Calculated properties

vdW-DF gives Na₂ZnSiSe₄ (space group I4̄, no. 82) (remark: doubtful: it includes the strain energy of another functional's geometry) a formation energy per atom of -0.9 eV/atom.

optB88-vdW gives tantalum disulfide (space group R3̄m, no. 166) a formation energy per atom of -1.3 eV/atom. Experimentally, TaS2 (hexagonal) has a formation enthalpy of -354 kJ/mol (298 K).